r2SCAN predicts that CaLa2Rh4Ga3 (P-4m2) has a wavelength of the dip in reflectivity of 670 nm and a reflectance at the local minimum of the reflection spectrum of 49 %.

r2SCAN predicts that Ti4MoCu (P4/mmm) has a wavelength of the dip in reflectivity of 390 nm and a reflectance at the local minimum of the reflection spectrum of 50 %.

r2SCAN gives CaTiIr2 (P4/mmm) a wavelength of the dip in reflectivity of 630 nm and a reflectance at the local minimum of the reflection spectrum of 46 %.

r2SCAN gives Sc₄RhPt₂ (R3̄m, no. 166) a wavelength of the dip in reflectivity of 420 nm and a reflectance at the local minimum of the reflection spectrum of 30 %.